{"compound": "InP", "system": "Cd substitutional on In, charge state -1, free-carrier scattering neglected, defect concentration 1 × 10²⁰ cm⁻³", "method": "r²SCAN + T-matrix and Boltzmann transport", "remark": "this method missed its lab check on dopants that give free carriers; the defect's scattering is probably a little low", "average inverse relaxation time for phonon-defect scattering at 0.5 THz [ns⁻¹]": 0.0073, "average inverse relaxation time for phonon-defect scattering at 1 THz [ns⁻¹]": 0.19, "average inverse relaxation time for phonon-defect scattering at 1.5 THz [ns⁻¹]": 4.5, "average inverse relaxation time for phonon-defect scattering at 2 THz [ns⁻¹]": 24, "average inverse relaxation time for phonon-defect scattering at 3 THz [ns⁻¹]": 22}
{"compound": "bare MgO(100)", "system": "Cl atom (bonded to Mg of the surface; accepting an H bond from O) of reacted HCl (split into Cl (on Mg) and H (on O)), coverage 0.71 per nm²", "method": "r²SCAN on r²SCAN+rVV10 geometries", "remark": "other products may be lower", "Bader atomic charge q(Cl) in the electronic ground state [e]": -0.82, "Bader charge on Cl in the core-hole state, including the charge of the hole [e]": 0.02, "extra electrons in the adsorbate's Bader volumes with the core hole relative to the ground state (overestimate of charge transfer)": 0.16}